Calculated properties

r2SCAN ΔSCF on r2SCAN+rVV10 geometries gives a surface Zr atom (bonded to 6 O and H; 1.4 Å below the adsorbate-free surface's top heavy atom) beside intact adsorbed SiH2(NHtBu)2 on clean (-111)-oriented monoclinic ZrO2 surface (surface coverage 0.75 nm⁻²) (remark: its lab check passed, but had no case like this; less sure for a transition metal in a compound) a Zr 3d5/2 binding energy shift relative to the substrate peak of 0.00 eV, a Zr 3d5/2 XPS shift due to initial-state effects, measured from the substrate's own peak of -0.01 eV and a Zr 3d5/2 core-level shift from the substrate line (final-state part only) of 0.01 eV.

r2SCAN ΔSCF on r2SCAN+rVV10 geometries gives a Zr atom (in Cl2Zr; bonded to 2 Cl, and to 2 O of the surface) of the adsorbed product of the step O-H* + O-ZrCl3* → (O)2ZrCl2* + HCl (earlier: ZrCl4 binds at O-H and loses Cl as HCl) on OH-terminated α-cristobalite SiO2(101) bearing 4.9 single Si–OH groups per square nanometer (surface coverage 0.61 nm⁻²) (remark: not checked against measurements; the product may have lower forms; less sure for a transition metal in a compound) a Zr 3d5/2 CLS relative to Zr coordinated to 4 Cl in an isolated ZrCl4 molecule of -0.84 eV, a Zr 3d5/2 BE shift, initial-state part (reference: Zr bonded to 4 Cl in gas-phase ZrCl4) of -0.40 eV and a final-state relaxation contribution to the Zr 3d5/2 chemical shift from zirconium bonded to 4 chlorine atoms in the free ZrCl4 molecule of -0.44 eV.